Experimentally, Zn(IO3)2 (phase not stated) has a density of 5.063 g/cm³ (278 K).
Q: What does r²SCAN+D4 give for zinc iodate (space group P21)?
A: The density is 5.30 g/cm³.

Task: estimate the PBE result for NaMnZr2F11 (space group C2/m).
Answer: density 3.41 g/cm³, energy above competing phases -12 meV/atom and cohesive energy 5.38 eV/atom

Q: What does PBE give for YRhPtSi2 (space group P4/nmm)?
A: The density is 8.66 g/cm³, the energy above competing phases is -15 meV/atom, the cohesive energy is 6.04 eV/atom and the states at Fermi level is 0.33 per eV per atom.

Task: estimate the r2SCAN result for half-Heusler TiIrAs (space group F-43m).
Answer: density 10.18 g/cm³, energy above competing phases -85 meV/atom and cohesive energy 5.86 eV/atom

Q: What does r2SCAN give for Y2Rh3Ir3B (space group R3m)?
A: The density is 13.00 g/cm³, the energy above competing phases is 14 meV/atom, the cohesive energy is 6.53 eV/atom and the states at Fermi level is 0.50 per eV per atom.

Q: What does PBE give for LiCu3ZrS4 (space group P-43m)?
A: The density is 3.87 g/cm³, the energy above competing phases is 24 meV/atom and the cohesive energy is 4.23 eV/atom.

Task: estimate the PBE result for BaAl2Te4 (space group P4/nbm).
Answer: density 4.58 g/cm³, energy above competing phases -64 meV/atom and cohesive energy 3.54 eV/atom

Task: estimate the r²SCAN+rVV10 result for NaAgIn2Se4 (space group I-4).
Answer: density 4.88 g/cm³, energy above competing phases 33 meV/atom and cohesive energy 3.27 eV/atom

In the lab, RhTe2 (P-3m1) shows a density of 8.26 g/cm³ (X-ray density).
Q: What does optB86b-vdW give for CdI2-type rhodium ditelluride?
A: The density is 8.21 g/cm³ and the states at Fermi level is 0.568 per eV per atom.

In the lab, LaPO4 (monazite, P21/c) shows a density of 5.08 g/cm³ (calculated from cell).
Task: estimate the r2SCAN result for lanthanum phosphate (space group I-42m).
Answer: density 4.74 g/cm³, energy above competing phases 55 meV/atom and cohesive energy 6.36 eV/atom

Q: What does r²SCAN+rVV10 give for Gd2Cu4GeSi3 (space group P4mm)?
A: The density is 7.59 g/cm³, the energy above competing phases is 1 meV/atom, the cohesive energy is 4.97 eV/atom and the states at Fermi level is 0.24 per eV per atom.

Q: What does r2SCAN give for K3NaO2 (space group P42/mcm)?
A: The density is 2.44 g/cm³, the energy above competing phases is 44 meV/atom and the cohesive energy is 2.72 eV/atom.

Q: What does r2SCAN give for Sr4SnI4 (space group C2/m)?
A: The density is 4.11 g/cm³, the energy above competing phases is -13 meV/atom and the cohesive energy is 3.29 eV/atom.

Experiment gives ZrO2 (monoclinic, P21/c) a cohesive energy of 7.63 eV per atom (atomization enthalpy at 298 K, thermochemical cycle). Experiment gives ZrO2 (phase not stated) a density of 6.1 g/cm³ (structural zirconia ceramic).
Q: What does PBE give for ZrO2 (space group P63/mmc)?
A: The density is 6.35 g/cm³, the energy above competing phases is 566 meV/atom and the cohesive energy is 7.00 eV/atom.

Measurements on Mn2GeO4 (Pbam) find a density of 5.68 g/cm³ (δ, Sr2PbO4 type, X-ray density).
Q: What does r²SCAN+U give for manganese orthogermanate (space group Pbam)?
A: The density is 5.66 g/cm³ and the energy above competing phases is 10 meV/atom.

Q: What does PBEsol give for CaCdSi2O4(OH)4 (space group P1)?
A: The density is 3.72 g/cm³.

Task: estimate the r2SCAN result for KSeO3 (space group P21/m).
Answer: density 2.82 g/cm³, energy above competing phases 22 meV/atom and cohesive energy 3.65 eV/atom

Q: What does PBE give for Hf5Sn2S12 (space group C2/m)?
A: The density is 4.97 g/cm³, the energy above competing phases is 41 meV/atom and the cohesive energy is 5.26 eV/atom.

Q: What does r2SCAN give for GdMg3 (space group Pm-3m)?
A: The density is 3.70 g/cm³, the energy above competing phases is -34 meV/atom, the cohesive energy is 2.41 eV/atom and the states at Fermi level is 0.65 per eV per atom.

Q: What does r2SCAN give for Rb2PdC2 (space group P-3m1)?
A: The density is 3.78 g/cm³, the energy above competing phases is -14 meV/atom and the cohesive energy is 4.21 eV/atom.

Task: estimate the r²SCAN+U+rVV10 result for Sr4VO5 (space group R-3m).
Answer: density 5.24 g/cm³ and energy above competing phases 91 meV/atom

Q: What does vdW-DF3-opt2 give for AgHg2AuO4 (space group P-1)?
A: The density is 10.28 g/cm³ and the energy above competing phases is 30 meV/atom.

Task: estimate the r²SCAN+U result for Li2Fe3TeO8 (space group C2/m).
Answer: density 4.63 g/cm³ and energy above competing phases 63 meV/atom

Task: estimate the r²SCAN+rVV10 result for K3P7S19 (space group P21).
Answer: density 2.24 g/cm³, energy above competing phases 10 meV/atom and cohesive energy 3.46 eV/atom